DFT results

Crystal; System; Functional; Remark; Result
Ru(0001) whose terrace holds 4.0 F atoms per nm²; etch step *RuF3 + *F → RuF4(g) (the Ru is an adatom, and takes F from the terrace), A = 1.01 nm² per surface cell; RPBE//r²SCAN+rVV10; "not checked against measurements; a higher saddle may lie on the way; the open-shell product is less sure"; overall barrier (largest rise from any state to a later one, desorption included) 2.79 eV
methylated amorphous SiO2 as a model for SiOCH, with 2.8 Si–CH3 nm⁻² and 1.4 OH nm⁻²; "(benzene)(1,3-cyclohexadiene)ruthenium adsorbed on a full inhibitor layer of acetic acid (bound by AcOH + OH* → C2H3O2* + H2O; 0.7 per nm²), in-plane cell area 1.45 nm², pressure of the gas 10 Pa"; transition-state theory on optB88-vdW//r²SCAN+rVV10; "not checked against measurements; one patch of a glass that a learned potential made; the slab may have a lower form; with estimated vibrations"; log10 of the equilibrium fractional coverage by the intact molecule, ignoring reactions (250 °C) -7.2
InGaZnO4 in a low-density amorphous state at 4.75 g/cm³; "hydroxyl's H at interstitial H (charge -1; with two electrons trapped on metals)"; HSE06 on r²SCAN geometries; "such values missed their lab check, which had only other elements; a learned potential made the glass; some sites may ionize in a larger cell; some sites include a lasting rearrangement of the glass; most sites are probably less stable than at charge +1"; "size of the quadrupole coupling C_Q of ²H (mean over 32 sites) 0.256 MHz; size of the quadrupole coupling C_Q of ²H (lowest of 32 sites) 0.161 MHz; size of the quadrupole coupling C_Q of ²H (highest of 32 sites) 0.321 MHz; scatter (1σ) of the size of the quadrupole coupling C_Q of ²H (over 32 sites) 0.048 MHz; size of the quadrupole coupling C_Q of ²H (mean over the 4 sites where its O is bonded to 2 In and 1 Zn) 0.293 MHz; size of the quadrupole coupling C_Q of ²H (mean over the 6 sites where its O is bonded to 1 In and 1 Ga) 0.221 MHz"
OH-terminated amorphous HfO2 (6.7 OH nm⁻²); "C atom (bonded to 3 H and Si; one of 3 alike) of intact adsorbed SiMe3(OEt), adsorbate coverage of 0.84 per nm²"; r²SCAN+rVV10; one small patch, and a learned potential made the glass; "shortest bond length C-H 1.09 Å; longest bond length C-H 1.10 Å; bond length C-Si 1.86 Å; height above the adsorbate-free surface's top heavy atom -0.1 Å"
α-Al2O3; As(Al); r²SCAN; -; "distance from the As atom to its nearest neighbour, O (charge -4) 1.89 Å; displacement of the As atom from the lattice site (charge -4) 1.13 Å"
GaAs (space group F-43m) doped with O to 1.4×10²¹ cm⁻³ (6.25% substitution of As); neutral dopants on a regular lattice, r2SCAN cell of the dopant-free crystal, SOC off; r²SCAN; "not checked against measurements; its carriers are neither clearly free nor bound"; "shift of the valence band edge on doping (aligned at the host's cores) -0.158 eV; spectral weight kept by the valence band edge 84 %; share of the valence band edge on O 2.2 %"
gaseous PH3; name: phosphine; ωB97M-V without VV10//ωB97X-D3(BJ); -; "dipole moment 0.53 D; mean static electronic polarizability 4.53 Å³"
HF adsorbed on Al-terminated Al3Ti(110); -; detailed balance with unit sticking on r²SCAN+rVV10//rev-vdW-DF2; the same calculation in rev-vdW-DF2 missed its lab check on binding energies; "log10 of the desorption rate constant in s⁻¹ (200 °C) 10.8; log10 of the desorption rate constant in s⁻¹ (300 °C) 11.1; log10 of the desorption rate constant in s⁻¹ (400 °C) 11.4"
surface reaction Al(CH3CH(CH2)CH3)[MeC(NMe)2]* → Al(CH3CH(CH2)CH3)* + MeC(NMe)2* on IrAl(110) terminated by Al and Ir; Me-amd: N,N'-dimethylacetamidinate; harmonic transition-state theory on optB88-vdW//rev-vdW-DF2; the same calculation in rev-vdW-DF2 missed its lab check on barriers; "log10 of the forward rate constant in s⁻¹ (200 °C) 3.7; log10 of the forward rate constant in s⁻¹ (300 °C) 5.2; log10 of the forward rate constant in s⁻¹ (400 °C) 6.3; log10 of the backward rate constant in s⁻¹ (300 °C, per site at unit coverages) 8.7"
clean (110) surface of tungsten; "reaction [C6H13S]* + MoCl5 → Cl* + [C6H13S]MoCl4 at a full inhibitor layer of hexanethiol (bound by HexSH → C6H13S* + ½ H2; 6.1 per nm²), less one molecule per cell,, slab cell with a surface area of 1.48 nm²"; optB88-vdW//r²SCAN+rVV10; "not checked against measurements; from a constrained structure, not a true saddle; the reference layer relaxed to a lower form; the top may be a constrained point on the way into the layer"; transition-state energy (relative to the separated reactants) -0.44 eV
amorphous In-Ga-Zn oxide (In:Ga:Zn = 2:1:1); "O atom (bonded to 1 In and 2 Ga; 2.79 Å from the defect) at an O vacancy (charge +2; the missing O was bonded to 1 In, 1 Ga and 2 Zn; nearest metals Zn at 1.9 Å, Ga at 2.0 Å, In at 2.0 Å, Zn at 2.7 Å and Zn at 3.7 Å)"; r²SCAN; "not checked against measurements; a learned potential made the glass; includes a lasting rearrangement of the glass; without the cell's charged background, about 0.2 eV higher per unit of positive charge; with the core hole its sign may differ"; "initial-state O 1s binding-energy shift (relative to its element's mean in the defect-free film) 0.11 eV; initial-state O 1s binding-energy shift (relative to the same atom without the defect) 0.06 eV"
2×1-reconstructed Si(100) slab with both atoms of every dimer singly F-terminated; "surface Si atom (bonded to F and 2 Si, and to F of the adsorbate; 1.4 Å below the adsorbate-free surface's top heavy atom; one of 2 alike) beside reacted XeF2 (split into Xe (with no bond to the surface) and 2 × F (on Si)), adsorbate coverage of 0.85 per nm²"; r²SCAN on r²SCAN+rVV10 geometries; other products may be lower; "Bader charge of Si (ground state) 1.48 e; Bader charge of Si (with the core hole, counting its charge) 0.92 e"
4H-SiC; (As(Si) + O(C)) complex, 4H polytype, charge +1, on the C site with 4 Si at 1.88 to 1.90 Å and the Si site with 4 C at 1.88 to 1.89 Å, atom: C with 3 Si at 1.85 to 1.90 Å and 1 As at 1.97 Å, 2.0 Å from the defect; r²SCAN; -; "Bader charge of C (ground state) -2.30 e; change in the Bader charge of C (from the perfect crystal) 0.43 e"